First-principles data

## In5As4Sb in Imm2
HSE06 hybrid DFT results
remark: doubtful: it includes the strain energy of another functional's geometry
formation energy: -0.32 eV/atom